Simulation summary

We ran MACE-MPA-0 (machine-learned potential) on Ga₂SeTe₂ in Imm2 (+2% biaxial strain parallel to (001)) and found that its V/N is 31.2 Å³ per atom. We ran PBEsol+D3 on Hg₂ZnAgMg₂ in C2/m and found that its calculated band gap E_g is 0.00 eV. We ran DFT (r2SCAN) on Zn₂RhBa in R3m (fixed BaRhCu₂ cell) and found that its calculated band gap E_g is 0.00 eV. When ordered Hg₀.₄Zn₀.₆S₀.₆Te₀.₄ in R3m is calculated with r2SCAN+D3(BJ)-ATM, the enthalpy of formation is -0.51 eV/atom. When ordered Cd₀.₅Zn₀.₅Te in Cm is calculated with hybrid DFT (HSE06), the calculated band gap E_g is 1.73 eV. When SnCdS₂ in Pmc2₁ (fixed PbSnS₂ cell) is calculated with rVV10, the avg. NN distance r_NN is 2.619 Å and the mean distance d_avg of the 3 nearest atoms from the Cd site is 2.595 Å. When CsAgH4N2 in Pm is calculated with hybrid DFT (HSE06), the calculated direct band gap is 2.919 eV. When Sn₃Se₄ in Pbam is calculated with DFT-PBEsol, the V/N is 27.6 Å³ per atom. We ran DFT-PBEsol on FeCuN in P4/nmm and found that its V/N is 9.6 Å³ per atom. We ran DFT-PBEsol on Au₂BaAs₂ in P2₁/m and found that its avg. NN distance r_NN is 2.763 Å, its length of lattice vector a is 4.706 Å, its lattice parameter b is 4.645 Å, its lattice parameter c is 10.25 Å, its lattice parameter β (conventional cell) is 90.37 degrees and its average As-site bond length (first coordination sphere) is 2.662 Å. We ran DFT (LDA) on Ta2CrRu in Fm-3m (on the lattice of Ta2WRu) and found that its magnetic moment is 0.00 μ_B/atom. When ordered Sn₀.₂₅Si₀.₇₅ in Cm (-1.5% biaxial strain parallel to (001)) is calculated with SevenNet-0 (machine-learned potential), the V/N is 23.0 Å³ per atom. When HgCd₂S₂Te in Imm2 (+3% biaxial strain parallel to (010)) is calculated with hybrid DFT (HSE06), the lowest optical phonon frequency at Γ (imaginary shown as negative) is 32.55 cm-1. We ran rev-vdW-DF2 on RuWVTa in P4mm (uniaxial [110] strain of -1.5%) and found that its mean density of states in a window of roughly ±0.2 eV centred on E_F is 0.515 states/eV per atom, its avg. Fermi velocity v_F is 3.276 10⁵ m/s, its energy relative to the unstrained structure is 2.951 meV/atom and its σ_uniaxial (tensile > 0) is -4.076 GPa. When RhRuFeGe in F4̄3m is calculated with SevenNet-0 (machine-learned potential), the lowest optical phonon frequency at Γ (imaginary shown as negative) is 29.13 cm-1. When MoTaS₃Te in P3m1 (+2% biaxial strain parallel to (0001)) is calculated with rVV10 (remark: doubtful: two programs disagree under rVV10), the mean density of states in a window of roughly ±0.2 eV centred on E_F is 0.488 states/eV per atom. We ran DFT-PBEsol on Hf₂CSb in P6₃/mmc (remark: without LO-TO splitting) and found that its highest phonon wavenumber at q = 0 (without LO–TO splitting) is 581 cm-1. When RhTiSc in P4/nmm is calculated with PET-OMAD-S (machine-learned potential) (remark: without LO-TO splitting), the highest phonon wavenumber at q = 0 (without LO–TO splitting) is 299 cm-1. Experiment gives unstrained TiO2 (anatase, I41/amd) a static permittivity of 30. We ran DFT-PBEsol on anatase titania (uniaxial [100] strain of +1.5%) and found that its static dielectric constant κ is 59.4. We ran PET-OMAD-S (machine-learned potential) on InAg₂Ti in P4mm (remark: without LO-TO splitting) and found that its highest phonon wavenumber at q = 0 (without LO–TO splitting) is 222 cm-1. We ran DFT-PBEsol on MnHf₂ in I4/mmm (fixed Ta₂Mn cell) and found that its mean density of states in a window of roughly ±0.2 eV centred on E_F is 1.218 states/eV per atom and its avg. Fermi velocity v_F is 2.949 10⁵ m/s. We ran rSCAN on Be4Se3O in P-43m and found that its V/N is 14.1 Å³ per atom. When RhLaGe in I4₁md is calculated with DFT (r2SCAN), the intrinsic resistivity at 300 K is 168.4 micro-ohm cm. We ran DFT-PBEsol on Be₂MgP₂ in P3̄m1 and found that its calculated band gap E_g is 0.57 eV. We ran r2SCAN0 on Cd4PbS3Se2 in Imm2 and found that its calculated direct band gap is 3.343 eV. We ran BEEF-vdW on L12-ordered Pt₃Cr (biaxially strained by +1.5% in the (001) plane, cell otherwise fixed) (remark: doubtful) and found that its avg. Fermi velocity v_F is 2.681 10⁵ m/s. We ran r2SCAN+rVV10 on β-lead(IV) oxide (uniaxial [100] strain of -1.5%) (remark: doubtful: the cells may differ in a second way, such as a distortion that only some of them made, so their differences needn't come from the stated change) and found that its energy relative to the unstrained structure is -0.196 meV/atom and its σ_uniaxial (tensile > 0) is -0.487 GPa. When Rb2AuAs in Cmcm is calculated with AK13, the mean electronic dielectric constant ε_∞ is 4.909 and the static refractive index n(0) averaged over directions is 2.216. We ran hybrid DFT (HSE06) on Ag3AuCu2Sn2 in Amm2 and found that its V/N is 17.6 Å³ per atom. When AcSCl in F4̄3m (+1% biaxial strain parallel to (111)) is calculated with DFT-PBEsol, the lowest optical phonon frequency at Γ (imaginary shown as negative) is 153.3 cm-1, the mean electronic dielectric constant ε_∞ is 4.840, the static refractive index n(0) averaged over directions is 2.200 and the refractive index difference n_e − n_o is -0.002. We ran r2SCAN+rVV10 on GaNiTi₂ in P4/mmm and found that its mean density of states in a window of roughly ±0.2 eV centred on E_F is 0.922 states/eV per atom and its avg. Fermi velocity v_F is 2.634 10⁵ m/s. When CN in Pnnm (-0.5% biaxial strain parallel to (010)) is calculated with PET-OMAD-S (machine-learned potential), the isotropic average of the lattice thermal conductivity tensor at 300 K is 347.7 W/mK and the lattice thermal conductivity (κ_xx + κ_yy + κ_zz)/3 at 300 K with one isotope per element is 352.4 W/mK.